Calculated properties

crystal & symmetry & theory & remark & energy of mixing from W3MoTe8 and Re3MoTe8 in the Pm structure [meV/atom] \\
\hline
monoclinic Re$_2$WMoTe$_8$ & Pm, monoclinic & PBE+D3(BJ) & doubtful: the cell and its end members may not have kept one structure & -7.811 \\